DFT results

When CsCuCd2Se3 [Ama2] is calculated with the Wannier-Mott model (on r2SCAN's masses and permittivity) (remark: by the Wannier-Mott model), the calculated exciton binding energy included in the optical gap is 0.01 eV. When InSn8 [Imma] is calculated with an independent-particle absorption spectrum (r2SCAN+rVV10, shifted to HSE06's gap), the birefringence value (Δn) at λ = 589 nm is 0.233, the n(589 nm) is 4.05 and the calculated energy of the absorption threshold above the fundamental gap is 0.23 eV. When CaGa2As2O7 [R32] is calculated with HSE06, the atomic volume is 15.4 Å³ per atom. We ran r2SCAN on RbNb3S6 [P-3m1] (wavelength: 555, thickness: 200) and found that its minimum plasma energy over polarizations is 0.02 eV, its median-to-maximum ratio of the plasma frequencies along the three principal axes is 1, its optical reflectance for 555 nm light is 21 %, its −ε′/ε″ (555 nm) is 0.00, its lightness L* is 54 and its CIELAB red–green component is -2. We ran a calculation of masses (PBEsol's bands fitted to HSE06's, with spin-orbit coupling) on WSeS [P-3m1] and found that its n-type Fermi surface complexity factor N_v*K* from HSE06 is 5.9, its m*_DOS,e (HSE06) is 2.01 m_0, its smallest principal electron effective mass (HSE06) is 0.57 m_0, its largest principal electron effective mass (HSE06) is 0.63 m_0, its smallest HSE06 direct gap between the first and second conduction bands near the band edge is 0.04 eV and its assured electron complexity factor (HSE06) is 5.8. When LaAlH6 [R-3m] is calculated with r2SCAN, the ΔH_f is -0.42 eV/atom. We ran r2SCAN+rVV10 on Na2CdSnTe4 [I-42m] and found that its atomic volume is 30.8 Å³ per atom. When IrAs [P2_12_12_1] (NSP calculation) is calculated with r2SCAN, the atomic volume is 16.1 Å³ per atom. We ran r2SCAN, of the electrons alone, at long wavelengths on KBiS2 [R-3m] and found that its refraction index is 2.628 and its Δn is 0.765. We ran r2SCAN on NaBiTi2O6 [I4mm] and found that its atomic volume is 12.6 Å³ per atom. We ran r2SCAN on cubic SrF2 and found that its net magnetic moment μ is 0.00 Bohr magnetons per atom. When Sr2CaCu2 [R-3m] is calculated with r2SCAN+rVV10 (remark: the magnetic order is undecided), the highest magnetic moment on any atom is 0.06 μB, the J_s is 0.01 T and the modulus of the electron spin polarization P(E_F) is 0.0 %. When NaNbOF4 [Cc] is calculated with at 0 K, r2SCAN+rVV10, the largest clamped electro-optic coefficient is 35.70 pm/V, the largest n³r at constant strain is 180.3 pm/V and the maximum clamped electro-optic figure of merit n³r/ε (ε along the field) is 14.77 pm/V. We ran r2SCAN on Tl2CdZrS4 [C2/c] and found that its atomic volume is 24.2 Å³ per atom. When Hf3S4 [Pm-3m] is calculated with r2SCAN, the density is 8.28 g cm⁻³, the E_coh per atom is 5.95 eV/atom and the D(E_F) is 0.457 per eV per atom. When LiPd5Bi3 [P6_3/mcm] is calculated with r2SCAN+rVV10, the density is 11.56 g cm⁻³, the decomposition energy (negative if stable) is 68 meV/atom, the E_coh per atom is 3.78 eV/atom and the D(E_F) is 0.39 per eV per atom. When half-Heusler LiMgSb is calculated with r2SCAN, the m_e* is 0.31 m_0. We ran r2SCAN+rVV10 on Na2PoTe [Cmcm] and found that its atomic volume is 33.3 Å³ per atom. We ran HSE06 on Ca2NbN3 [P-1] and found that its calculated bandgap energy is 2.00 eV. When AgInSe2 [R-3m] is calculated with HSE06, the calculated min. direct gap is 0.27 eV. When AgInSe2 (chalcopyrite, I-42d) is measured, the band gap is 1.24 eV. We ran r2SCAN on SrRu2B2 [I4/mmm] and found that its ΔH_f is -0.41 eV/atom. When CsGeClF2 [P21/m] is calculated with r2SCAN+rVV10, the static dielectric constant κ is 6.9. When RaAg2 [Fd-3m] is calculated with r2SCAN, the calculated bandgap energy is 0.00 eV. When Ca4NiBN4 [P4/mmm] is calculated with r2SCAN, the ΔH_f is -1.08 eV/atom.